Crystal, Symmetry, Method, Result
SmNiB2, P41, DFT (PBE), heat of formation -0.32 eV atom⁻¹
GdBS3, Pna2_1, PBE+U, average volume per atom 19.8 A^3/atom